DFT results

crystal & functional & remark & result \\
\hline
Pa-3 RuTe2(100) on Fm-3m PbSe(100) & r²SCAN+rVV10 with HSE06 band edges & - & valence offset (film less substrate) -1.07 eV; conduction offset (film less substrate) -0.677 eV \\
film of Pmn21 Cu2MgSiS4(010) on P21/c Ba2Bi2O5(100) & r²SCAN+rVV10 with HSE06 band edges & - & valence offset (film less substrate) 1.92 eV; conduction offset (film less substrate) 2.30 eV \\
GaAs/GaAs1−xPx (x = 0.625) interface on a (001) Al0.5Ga0.5P substrate & HSE06 + spin-orbit coupling & - & electron barrier from the first layer into the second 0.0234 eV; hole barrier from the first layer into the second 0.417 eV; calculated first layer's gap 1.48 eV; calculated second layer's gap 1.92 eV \\
film of P21/c NdSe2(100) on Pm-3m BaSnO3(100) & r²SCAN+rVV10 with HSE06 band edges & 4f levels left out & valence offset (film less substrate) 2.86 eV; conduction offset (film less substrate) 0.718 eV \\
P213 PdGa(100) on P63/mmc MgMoN2(0001) & r²SCAN+rVV10 & this method failed a lab check: work of separation & work of separation 1.90 J/m² \\
Pm-3m YAg(110) on a P63mc GaN(11-20) substrate & r²SCAN+rVV10 with HSE06 band edges & this method failed a lab check: a barrier's change between two metals on one substrate & electron barrier 1.12 eV; hole barrier 2.08 eV \\
film of F-43m AlAs(110) on Pnma Ca3SiO(100) & r²SCAN+rVV10 with HSE06 band edges & - & valence offset (film less substrate) -1.07 eV; conduction offset (film less substrate) 0.355 eV \\
I-43d Cu15Si4(110) on C2/c CaAl4O7(11-1) & r²SCAN+rVV10 & - & shortest distance across 1.94 Å; interface dipole -0.887 eV \\
Fm-3m Cu(111) on a Pm-3m LaAlO3(110) substrate, fit 2 & r²SCAN+rVV10 with HSE06 band edges & this method failed a lab check: a barrier's change between two metals on one substrate & electron barrier 1.17 eV; hole barrier 3.70 eV \\
film of F-43m ZnS(110) on Cmc21 Si2N2O(110) & r²SCAN+rVV10 with HSE06 band edges & - & valence offset (film less substrate) 0.264 eV; conduction offset (film less substrate) -2.98 eV \\
film of R-3m GaGeTe(0001) on P21/m Zn3Mo2O9(001) & r²SCAN+rVV10 with HSE06 band edges & - & valence offset (film less substrate) 2.40 eV; conduction offset (film less substrate) -1.20 eV \\
P63/mmc Zr(10-10) on a Pbca HfO2(001) substrate & r²SCAN+rVV10 with HSE06 band edges & this method failed a lab check: a barrier's change between two metals on one substrate & electron barrier 1.42 eV; hole barrier 4.59 eV \\
Fm-3m Au(111) on I4/mmm Sr4As2O(101), fit 2 & r²SCAN+rVV10 & - & shortest distance across 2.57 Å; interface dipole 2.97 eV \\
Ru3Zr/amorphous ZrO2 interface & r2SCAN meta-GGA & a learned potential made the glass; this method failed a lab check: effective work function on HfO₂ & effective work function 4.18 eV \\
film of Fm-3m RbCl(110) on F-43m InSb(110), fit 2 & r²SCAN+rVV10 with HSE06 band edges & - & valence offset (film less substrate) -3.93 eV; conduction offset (film less substrate) 2.27 eV \\
Fm-3m Au(111) on P-3m1 CaCd2P2(10-11), fit 3 & r²SCAN+rVV10 & this method failed a lab check: work of separation & work of separation 1.17 J/m² \\